First-principles data

Task: estimate the HSE06 on r²SCAN geometries result for a Ga atom (bonded to 4 O; 3.56 Å from the defect) at interstitial H (charge -1; as a hydroxyl; nearest metals Zn at 2.5 Å, In at 2.7 Å, In at 2.7 Å, Ga at 2.9 Å and Ga at 3.6 Å) in low-density amorphous structure of InGaZnO$_{4}$ at 4.75 grams per cubic centimetre (remark: such values missed their lab check; a learned potential made the glass; it may ionize in a larger cell; metals trap two of the electrons, and in HSE06 such forms are almost never as stable as charge +1).
Answer: quadrupole coupling C_Q of ⁷¹Ga 26.0 MHz